DFT results

diamond cubic silicon in Fd$\bar{3}$m, no. 227, complex of carbon at a substitutional site and the carbon interstitial (C$_{\mathrm{Si}}$–C$_{\mathrm{i}}$), charge -1, spin 1/2, about C2v symmetry, nucleus: Si with 4 Si at 2.35 to 2.36 Å, 9.24 Å from the atom with the most spin, mean of 4 alike by PBEsol on HSE06 geometries (remark: rough, as it's sensitive to the k-mesh; the isotropic part lacks core polarization) -> ²⁹Si isotropic hf coupling (A$_{xx}$ + A$_{yy}$ + A$_{zz}$)/3 -6.57 MHz, ²⁹Si anisotropic HFCC A$_{aniso}$ (A∥ = A$_{iso}$ + 2A_aniso) -0.13 MHz